Calculated properties

InGaS3 (C2/m)
functional: r2SCAN
minimum interatomic distance: 2.268 angstrom

CdZnO2 (Cm)
functional: r2SCAN
minimum interatomic distance: 1.948 angstrom

AlBN2 (Cm)
functional: PBE
minimum interatomic distance: 1.493 angstrom

ordered Hf0.5Ti0.5N (C2/m)
functional: PBEsol
minimum interatomic distance: 2.135 angstrom